Simulation summary

Q: What does r2SCAN give for ordered GeAs0.25P0.75 [I4mm, tetragonal] (under 3 GPa pressure) (remark: without LO-TO splitting)?
A: The ω_max(Γ) is 344 cm⁻¹.

Q: What does r2SCAN give for Rb2HfBr6 [I4/m, tetragonal] (remark: without LO-TO splitting)?
A: The ω_max(Γ) is 204 cm⁻¹.